Simulation summary

crystal	case	functional	remark	stable charge across the gap of amorphous In3GaZn2O8 [e]
interstitial H near the interface of amorphous HfO2 on amorphous In3GaZn2O8	2.9 Å into the amorphous HfO2 from interface 2, bonded to 1 O at charge +1, bonded to 2 Hf + 1 Zn at charge -1	HISS	one site in one model; shallow levels aren't counted	1
an O vacancy near the interface of amorphous Al2O3 on amorphous In3GaZn2O8	3.3 Å into the amorphous Al2O3 from interface 1, at a site bonded to 4 Al	DFT (r2SCAN)	one site in one model; shallow levels aren't counted; a lower structure may be missing	2